First-principles data

We ran harmonic transition-state theory on optB88-vdW//rev-vdW-DF2 on the reaction cyclo[C(CH2CH3)CH2CH2CHCH]* → EtCpH* + H* on Si-terminated IrSi(011) (axes b < a < c) (EtCpH: 1-ethylcyclopentadiene) (remark: the same calculation in rev-vdW-DF2 missed its lab check on barriers) and found that its log10 of the forward rate constant in s⁻¹ at 200 °C is 1.8, its log10 of the forward rate constant in s⁻¹ at 300 °C is 3.8, its log10 of the forward rate constant in s⁻¹ at 400 °C is 5.2 and its base-10 logarithm of the per-site reverse rate constant in s⁻¹ at 300 °C and unit coverages is 3.8.
When F atom transfer from adsorbed MoF5 to the Si-terminated Mo3Si(110) surface, leaving MoF4* is calculated with harmonic transition-state theory on r²SCAN+rVV10//rev-vdW-DF2 (remark: the same calculation in rev-vdW-DF2 missed its lab check on barriers; further bonds break past the saddle), the log10 of the forward rate constant in s⁻¹ at 200 °C is 10.8, the log10 of the forward rate constant in s⁻¹ at 300 °C is 11.2, the log10 of the forward rate constant in s⁻¹ at 400 °C is 11.5 and the log10 of the fraction of gas-phase collisions with the surface that lead to reaction at 300 °C is 0.0.